Simulation summary

Compound & Space group & System & Theory & Remark & Quadrupolar coupling constant of ⁹¹Zr [MHz] & EFG asymmetry parameter η \\
\hline
monoclinic zirconia & #14 & osmium incorporated on the zirconium sublattice (Os$_{\mathrm{Zr}}$), charge -3, spin 1/2, about C1 symmetry, nucleus: Zr with 7 O at 2.05 to 2.36 Å, 3.65 Å from the atom with the most spin & HSE06 & not checked against measurements; this charge is never the stable one & 29.7 & 0.77 \\